DFT results

## surface reaction MoO2F_ads → MoO2_ads + F_ads on Mo(110) with 16.9 × 10¹⁴ cm⁻² of preadsorbed Si, supercell area of 1.12 nm²
rev-vdW-DF2 results
remark: the barrier may be too high, as the path starts above the reactants' lowest state
TS Mo···F distance (bond cleavage): 2.05 angstrom
ν_imag of the transition state (magnitude, slab frozen): 43 cm^-1
net Bader charge of the adsorbate at the transition state: -1.03 e
ZPE(TS) − ZPE(reactant state): -0.03 eV